Computed values

## a-InGaZnO4 (cooling rate 3 K/ps), Ga atom (neighbours O at 1.83, 1.86 and 1.86 Å; H at 1.61 Å; nearest metal Zn at 2.85 Å; 1.61 Å from the defect) at an O vacancy holding one H (charge -1; as H on metal; the missing O was bonded to 1 Ga and 2 Zn; nearest metals Ga at 1.8 Å, Zn at 2.0 Å, Zn at 2.7 Å, Ga at 3.0 Å and Ga at 3.3 Å)
LAK on r2SCAN geometries results
remark: such values missed their lab check; a learned potential made the glass; metals trap two of the electrons, and in HSE06 such forms are almost never as stable as charge +1; includes a lasting rearrangement of the glass
⁷¹Ga NMR quadrupolar coupling parameter C_Q: 12.2 MHz
asymmetry ηQ of the quadrupole coupling tensor: 0.20